[DFT (r2SCAN)] monoclinic TlSbF₄ in P2₁/c: bulk-to-shear modulus ratio = 3.09, speed of sound (longitudinal) = 2.11 km/s, transverse speed of sound = 1.00 km/s, average sound speed v_avg = 1.13 km/s, θ_D = 129 K, κ_min = 0.34 W m⁻¹ K⁻¹
[DFT (r2SCAN)] ScTaNi2Pt4 in Pmm2 (remark: metallic, and in good metals electrons carry most of the heat): bulk-to-shear modulus ratio = 2.67, speed of sound (longitudinal) = 4.55 km/s, transverse speed of sound = 2.27 km/s, average sound speed v_avg = 2.55 km/s, θ_D = 310 K, κ_min = 0.84 W m⁻¹ K⁻¹
[DFT (r2SCAN)] tetragonal Ba₃Lu₂O₅Te in P4/mmm: bulk-to-shear modulus ratio = 1.80, speed of sound (longitudinal) = 4.28 km/s, transverse speed of sound = 2.42 km/s, average sound speed v_avg = 2.69 km/s, θ_D = 293 K, κ_min = 0.68 W m⁻¹ K⁻¹
[r2SCAN+U] Cu2NiSnO4 in P2/m: bulk-to-shear modulus ratio = 2.94, speed of sound (longitudinal) = 5.84 km/s, transverse speed of sound = 2.83 km/s, average sound speed v_avg = 3.18 km/s, θ_D = 411 K, κ_min = 1.2 W m⁻¹ K⁻¹